Computed values

Within r2SCAN+D3(BJ), NbMo3S8 (P-6m2) is found to have an a of 3.210 Å and a lattice parameter c of 24.54 Å. Within DFT (PBE), S_C in Zr3CN (R3c) (x_S = 25%) is found to have an a of 5.772 Å, a lattice parameter c of 16.10 Å, a doped-site bond distance d_avg, averaged over the 6 nearest neighbours of 2.483 Å and a change in average atomic volume of 3.398 %. Within DFT (PBEsol), O_N in WC-type NbN (1 out of 18) is found to have an a of 2.933 Å, a lattice parameter c of 2.861 Å, a doped-site bond distance d_avg, averaged over the 6 nearest neighbours of 2.236 Å and a change in average atomic volume of 0.115 %. Cd_Li in LiKSe (P4/nmm) (1 out of 16) was studied in DFT (PBEsol), where its a equals 4.473 Å, its lattice parameter c equals 7.275 Å, its doped-site bond distance d_avg, averaged over the 4 nearest neighbours equals 2.806 Å and its change in average atomic volume equals 2.139 %.